First-principles data

According to DFT-HSE06, neutral strontium on the barium site (next to 4 Ba and 4 Sr) in Ba5Sr4 in I4/mmm, No. 139 (Ba-rich case, periodic cell with 27 atoms) (remark: doubtful: it includes the strain energy of another functional's geometry) has a formation enthalpy of -0.03 eV.
According to DFT-HSE06, BaSrMgS2Br2 in Cmcm, No. 63 has an E_f of -2.09 eV atom⁻¹.
According to DFT-PBEsol, CoPt6Ni5 in Cmmm, No. 65 has a mean density of states in a window of roughly ±0.4 eV centred on EF of 1.397 states/eV per atom, an electron spin polarization in an energy window around EF of -38.79 %, an arithmetic mean of the Voigt and Reuss shear moduli of 109.3 GPa, a Young's modulus (Voigt–Reuss–Hill average) of 286.7 GPa, a max. atomic spin moment ms of 1.983 μB and a Poisson's ratio (Voigt–Reuss–Hill average) of 0.311.
At the MACE-MPA-0 (machine-learned potential) level, Pb3Se2S in Cmcm, No. 63 shows a volume of 29.5 A^3/atom.
According to DFT-PBEsol, a neutral missing oxygen atom (site 2 of 3) in Sr2CaNbO6 in P21/c, No. 14 (relative to the pure elements, supercell of 40 atoms) has a formation enthalpy of -0.65 eV.
At the revTPSS level, Cs2PbGeSb2 in Cm, No. 8 (remark: doubtful: it includes the strain energy of another functional's geometry) shows an E_f of -0.26 eV atom⁻¹.
According to r2SCAN+SOC, a neutral missing aluminum atom (next to 8 Al and 4 V) in NbVAl6 in P4/mmm, No. 123 (calculated in a cell of 32 atoms) has a mean density of states in a window of roughly ±0.4 eV centred on EF of 0.381 states/eV per atom.
According to DFT (LDA), a hafnium atom occupying a zinc lattice site (site 2 of 2) in 4H-ZnS (site fraction 1/16) (remark: doubtful: it includes the strain energy of another functional's geometry) has a ΔE_sub of 1.86 eV.
At the PBEsol+D3(BJ) level, a (010)-oriented CuBSSe surface in Cc, No. 9 (thickness t = 14.4 Å) shows an ionisation energy of 5.25 eV.
According to DFT-PBEsol, a neutral aluminum self-interstitial in SrPtCuAl5 in Imm2, No. 44 (relative to the pure elements, supercell of 32 atoms) has a formation enthalpy of 2.02 eV.
According to DFT-r2SCAN, a (110)-oriented Hf3Mn2Pd surface in P4/mmm, No. 123 (thickness t = 6.7 Å) has an average distance from each atom to its closest neighbor of 2.717 Å, a slab thickness d between the centres of the outermost atoms of 4.818 Å and a minimum nearest-neighbour distance of 2.655 Å.
According to r2SCAN+rVV10, a (001)-oriented LuTaO4 surface in C2/m, No. 12 (thickness t = 13.4 Å) has a surface formation energy of 1.43 J/m2.